Calculated properties

At the MACE-MPA-0 (machine-learned potential) level, the lanthanum tin nitride LaSnN [P4/nmm, No. 129] shows a single-crystal elastic constant C44 of 19.86 GPa and a polycrystalline Poisson's ratio ν (Hill average) of 0.259. According to SevenNet-0 (machine-learned potential), HfNbN2 [P-3m1] has a single-crystal elastic constant C44 of 119.6 GPa, a polycrystalline Poisson's ratio ν (Hill average) of 0.345, a polycrystalline longitudinal sound velocity of 6.309 km/s, a transverse elastic wave velocity in the polycrystal of 3.068 km/s and a θ_D^el of 456.7 K.